First-principles data

copper dialuminide [I4/mcm], pair of substitutional manganese (replacing copper) and interstitial nitrogen atoms, θ phase, supercell of 96 sites, pair separation 3.87 Å, 1 common host neighbour, N coordinated by 4 Al
functional: r2SCAN
shortest N-Al distance: 1.89 Å